DFT results

Q: What does PET-MAD-S 1.6+D3(BJ) (machine-learned potential) give for C10H8BCl2N2 (space group P-1)?
A: The formation energy is -0.24 eV/atom.